DFT results

When BaZrN2 (space group P4/nmm) (start: r²SCAN, carriers: electrons) is calculated with G0W0 from r²SCAN, with spin-orbit coupling where it matters, averaged at 300 K, over all directions, the average electron effective mass m_e* from G0W0 is 0.34 mₑ.
When BaGe4O9 (space group P321) (start: r²SCAN, carriers: electrons) is calculated with G0W0 from r²SCAN, with spin-orbit coupling where it matters, averaged at 300 K, over all directions, the average electron effective mass m_e* from G0W0 is 0.36 mₑ.
When In2TiO5 (space group Pnma) is calculated with G0W0 from r²SCAN, with spin-orbit coupling where it matters, averaged at 300 K, over all directions, the average electron effective mass m_e* from G0W0 is 0.299 mₑ.
When In2AgAsS2 (space group I-4m2) is calculated with G0W0 from r²SCAN, with spin-orbit coupling where it matters, averaged at 300 K, over all directions, the average electron effective mass m_e* from G0W0 is 0.096 mₑ.
When Mg5SeS4 (space group R-3m) is calculated with G0W0 from r²SCAN, with spin-orbit coupling where it matters, averaged at 300 K, over all directions, the average electron effective mass m_e* from G0W0 is 0.337 mₑ.
We ran G0W0 from r²SCAN, with spin-orbit coupling where it matters, averaged at 300 K, over all directions on Cd4TeSe3 (space group Pmm2) and found that its average electron effective mass m_e* from G0W0 is 0.114 mₑ.
We ran G0W0 from r²SCAN, with spin-orbit coupling where it matters, averaged at 300 K, over all directions on Ag2SiS3 (space group P2_1/c) and found that its average electron effective mass m_e* from G0W0 is 0.256 mₑ.
We ran G0W0 from r²SCAN, with spin-orbit coupling where it matters, averaged at 300 K, over all directions on orthorhombic TiCaO3 (space group Pnma) and found that its average electron effective mass m_e* from G0W0 is 0.916 mₑ.
We ran G0W0 from r²SCAN, with spin-orbit coupling where it matters, averaged at 300 K on RhAs2 (space group P2_1/c) (start: r²SCAN, carriers: electrons) and found that its average electron effective mass m_e* from G0W0 is 0.69 mₑ.
When ZrHfSrBaO6 (space group F-43m) is calculated with G0W0 from r²SCAN, with spin-orbit coupling where it matters, averaged at 300 K, over all directions, the average electron effective mass m_e* from G0W0 is 0.543 mₑ.
We ran G0W0 from r²SCAN, with spin-orbit coupling where it matters, averaged at 300 K, over all directions on Ag2In2SeS3 (space group C2) and found that its average electron effective mass m_e* from G0W0 is 0.15 mₑ.
When SnCd2SiAs4 (space group I-4) is calculated with G0W0 from r²SCAN, with spin-orbit coupling where it matters, averaged at 300 K, over all directions, the average electron effective mass m_e* from G0W0 is 0.0583 mₑ.
When Na2ZnPtO4 (space group P2/m) is calculated with G0W0 from r²SCAN, with spin-orbit coupling where it matters, averaged at 300 K, over all directions, the average electron effective mass m_e* from G0W0 is 0.623 mₑ.
We ran G0W0 from r²SCAN, with spin-orbit coupling where it matters, averaged at 300 K, over all directions on K6Ti2O7 (space group P21/c) and found that its average electron effective mass m_e* from G0W0 is 0.64 mₑ.
We ran G0W0 from r²SCAN, with spin-orbit coupling where it matters, averaged at 300 K, over all directions on Cd5SeS4 (space group P2_1) (start: r²SCAN, carriers: electrons) and found that its average electron effective mass m_e* from G0W0 is 0.159 mₑ.
When TiSc2O5 (space group Cmc2_1) is calculated with G0W0 from r²SCAN, with spin-orbit coupling where it matters, averaged at 300 K, over all directions, the average electron effective mass m_e* from G0W0 is 3.37 mₑ.
When SnTe (space group Pnma) is calculated with G0W0 from r²SCAN, with spin-orbit coupling where it matters, averaged at 300 K, over all directions, the average electron effective mass m_e* from G0W0 is 0.188 mₑ.
We ran G0W0 from r²SCAN, with spin-orbit coupling where it matters, averaged at 300 K, over all directions on HgAg2SiTeS3 (space group Cm) and found that its average electron effective mass m_e* from G0W0 is 0.212 mₑ.
When HfTeO5 (space group C2/c) (start: r²SCAN, carriers: electrons) is calculated with G0W0 from r²SCAN, with spin-orbit coupling where it matters, averaged at 300 K, over all directions, the average electron effective mass m_e* from G0W0 is 0.56 mₑ.
We ran G0W0 from r²SCAN, with spin-orbit coupling where it matters, averaged at 300 K, over all directions on SnTiO4 (space group Cmm2) and found that its average electron effective mass m_e* from G0W0 is 0.76 mₑ.